diffusion of the interstitial H along the Σ3 (112)[1-10] symmetric tilt grain boundary in L12 Al3Sc was studied in RPBE (remark: not checked against measurements), where its segregation energy from the same defect in bulk Al3Sc (negative if bound) equals -0.68 eV.